orthorhombic TiUF₆ (space group Immm, No. 71); r2SCAN+U; F 2p electron count per atom (filled states) 5.5; occupied F 2p band centre relative to the VBM -6.87 eV
WNi2RhPt2 (space group Pmc21); r²SCAN; Pt 5d electron count per atom (filled states) 8.9; mean energy of the filled platinum 5d states measured from the Fermi level -3.87 eV
tetragonal FrSH (space group I4/m, No. 87); r2SCAN+rVV10; H 1s electron count per atom (filled states) 0.8; occupied H 1s band centre relative to the VBM -6.75 eV; S 3p electron count per atom (filled states) 5.0; occupied S 3p band centre relative to the VBM -1.12 eV
orthorhombic FeHf₃ (space group Immm, No. 71); r²SCAN; Hf 5d electron count per atom (filled states) 3.1; mean energy of the filled hafnium 5d states measured from the Fermi level -2.04 eV; Fe 3d electron count per atom (filled states) 6.9; mean energy of the filled iron 3d states measured from the Fermi level -1.86 eV